First-principles data

DFT (PBE) gives a (11-20) slab of NbSbF [R3m] (7.6 Å thin film) an E_vac − EF of 4.75 eV.
DFT (PBEsol) gives the (100) surface of YMnAl [P4/nmm] (10.5 Å film) an E_vac − EF of 3.68 eV.
DFT (PBEsol) gives a (001) slab of MoSi2-type Hf2Cu (16.5 Å thin film) an E_vac − EF of 4.01 eV.
DFT (PBEsol) predicts that a (11-20) slab of MnFeCo [P3m1] (6.1 Å thin film) (remark: doubtful) has an E_vac − EF of 4.20 eV.
DFT-LDA predicts that a (100) slab of TiVO4 [Cmmm] (6.4 Å thin film) has an E_vac − EF of 5.70 eV.
optB88-vdW predicts that a 2D slab of NbSSe [P-3m1] (layer count 2) has an E_vac − EF of 5.85 eV.
rVV10 predicts that the (010) surface of Ta2VCN2 [Amm2] (17.8 Å film) has an E_vac − EF of 4.57 eV.
r2SCAN meta-GGA gives a (100) slab of YTaGa6 [I4mm] (10.0 Å thin film) an E_vac − EF of 4.02 eV.
DFT (PBEsol) gives a (11-20) slab of ordered Zr0.5Ti0.5N [P-6m2] (7.6 Å thin film) an E_vac − EF of 3.65 eV.
RPBE predicts that a (111) slab of L12 Pd3Sn (9.3 Å thin film) has an E_vac − EF of 4.56 eV.
DFT-LDA gives a (101) film of RuNiSi4 (about 13 Å thick ({111} on the underlying cubic axes), with Al for the outermost Si) an E_vac − EF of 4.25 eV.
DFT (PBE) gives a (11-20) film of Sb (about 11 Å thick) an E_vac − EF of 4.37 eV.